| Crystal | Symmetry | Functional | Poisson's ratio (Hill average) | Longitudinal speed of sound in a polycrystal [km/s] | Transverse speed of sound in a polycrystal [km/s] | Elastic Debye temperature [K] |
|---|---|---|---|---|---|---|
| Ga4AsBi3 | P-43m | DFT-PBEsol | 0.289 | 3.326 | 1.813 | 195.3 |
| LiBa$_{2}$RuO$_{6}$ | Fm$\bar{3}$m, no. 225 | SOGGA | 0.277 | 5.178 | 2.877 | 410.3 |
| Rb$_{2}$PdH$_{6}$ | Fm$\bar{3}$m, no. 225 | DFT (LDA) | 0.317 | 2.956 | 1.531 | 204.0 |
| TaW$_{2}$Ti | Pm, no. 6 | DFT-PBEsol | 0.343 | 4.726 | 2.312 | 306.1 |
| K$_{2}$SnNbO$_{6}$ | Fm$\bar{3}$m, no. 225 | DFT-PBEsol | 0.262 | 7.523 | 4.274 | 598.7 |
| La$_{3}$YO | Pm$\bar{3}$m, no. 221 | AM05 | 0.253 | 3.911 | 2.250 | 249.2 |
| C3S | P$\bar{4}$3m, no. 215 | DFT-PBEsol | 0.324 | 7.303 | 3.729 | 523.2 |
| Tl$_{3}$TaTe$_{4}$ | I$\bar{4}$3m, no. 217 | DFT (LDA) | 0.385 | 2.115 | 0.913 | 95.72 |